Simulation summary

When the reaction C2H4(g) → C2H4* (addition to dangling bonds; one C atom bonds to each site) at two neighbouring top atoms (bare Si and bare Si) on otherwise H-covered 4H-SiC(0001) (0.98 nm² cell) is calculated with r2SCAN+rVV10 (remark: its electronic state is in doubt), the zero-point correction to ΔE_rxn, from the separated reactants to the product is 0.13 eV.